Computed values

[r²SCAN+U] CrLaO3 (100) (space group Pnma), terminated by 2 O over La: energy of filled surface states above the top of the valence band = 0.20 eV, unoccupied surface-state depth (Ec − Ess) = 0.59 eV, half the trace of the surface stress tensor (tensile positive) = 0.7 N/m
[r²SCAN] N4SiTi3 (111) (space group Pm-3m), terminated by Ti3Si over 4 N: E_vac − EF = 4.36 eV
[r²SCAN+U] Ba3O7V2 (112) (space group I4/mmm), terminated by BaO over 2 O, from the bulk band edges: E_vac − E_VBM = 3.67 eV
[r²SCAN+rVV10 with HSE06 band edges] Ba3P2Se8 (space group P21/c), Br on Se's site, site 4e at 0.12 0.55 0.15, in the growth that favours it most: formation energy at the VBM for charge state +1 = 0.45 eV, formation energy at the VBM for charge state 0 = 1.53 eV, formation energy at the VBM for charge state -1 = 2.73 eV
[r²SCAN+rVV10] C16H10AgClN2O4 (010) (space group Pc), terminated by O over 2 H (out of C2H2N2), 2 C (out of C2H), ClO (out of C2H2ClO), C2H2O2, C2H2 (out of C2H2ClO), H (out of C2H), H, AgC2, 2 C, C2N2 (out of C2H2N2) and CH2: perpendicular relaxation of the outermost oxygen atoms away from the slab's central plane = 0.18 Å
[r²SCAN+U] MgV3O7 (space group Pnma), (100) surface, ending in Mg over 2 O, O and 2 V, from the bulk band edges: EA = 2.27 eV
[r²SCAN+rVV10] 1T-SnSe2 (space group P-3m1), self-trapped electron (remark: no self-trapped carrier was found): polaron stabilization energy = 0.00 eV
[r²SCAN with HSE06 band edges] BaC4Mg3O12 (space group R32), antisite Mg on the Ba sublattice (Mg_Ba), optimal growth conditions for forming the defect (remark: further charges may be stable; Its formation energy is below zero at every Fermi level, so either the crystal takes up this defect in bulk, or a competing phase that would limit it isn't listed): defect formation energy at mid-gap = -0.49 eV
[r²SCAN] ErZnTl (space group P63/mmc), (11-21) surface, ending in half a plane of Er over ZnTl: surface energy = 1.16 J/m2
[r²SCAN] Ge2InSr5 (101) (space group I4/mcm), terminated by a half-occupied layer of In over Sr: perpendicular relaxation of the outermost indium atoms away from the slab's central plane = -0.36 Å
[r²SCAN with HSE06 band edges] Cu4Na2S3 (space group C2/m), native Na interstitial (Na_i), optimal growth conditions for forming the defect (remark: further charges may be stable): formation energy at the VBM for charge state +1 = 1.47 eV
[r²SCAN] CaAl2S4 (space group Fddd), neutral Ca vacancy, site 8b at 0.12 0.12 0.62, Ca-rich: change in net magnetic moment = 0.0 Bohr magnetons
[r²SCAN+rVV10] AmBr6Li2 (space group P-31m): calculated single-layer band gap = 0.41 eV, calculated monolayer direct band gap = 0.42 eV, calculated energy gap of an isolated layer including spin–orbit effects = 0.41 eV
[r²SCAN] AgGaO4Pt (101) (space group Imma), terminated by Ag over 3 O, from the bulk band edges: E_vac − E_VBM = 6.23 eV
[r²SCAN] BiO6VZn2 (010) (space group P-1), terminated by ZnO over O: perpendicular relaxation of the outermost oxygen atoms away from the slab's central plane = -0.12 Å, perpendicular relaxation of the outermost zinc atoms away from the slab's central plane = -0.97 Å
[r²SCAN] CuSi2Zr (space group P4/nmm), neutral Si vacancy (V_Si), 2c position, (x, y, z) = (0.25, 0.25, 0.83), silicon-rich environment: energy of formation = 2.11 eV